DFT results

Pb3CdSn3Te7 (P1), neutral Sn vacancy (site 2 of 3), 28-atom cell
functional: WC
calculated maximum gap around the Fermi energy: 0.422 eV
calculated occupied-unoccupied gap: 0.000 eV

Mg2Zn3Al2, (010) film, about 10 Å thick (on the ordered crystal's own axes), with Hg for the outermost Mg
functional: DFT (r2SCAN)
E_vac − EF: 4.5 eV